monoclinic gallium oxide, phosphorus substitutional on oxygen (P_O), on O bonded to 3 Ga at 1.91 Å on average, magnetization 0 μB per cell at charge +1 and 1 μB per cell at charge 0, not the lowest-energy form at charge +1
functional: DFT (r2SCAN)
remark: a lower electronic state was found; one charge is never the lowest (negative U); one vibration describes it poorly; the host also self-traps holes; from an extrapolated curve; such barriers missed their lab check, and real ones can be far lower
Marcus hole-capture barrier, q = 0: 0.00 eV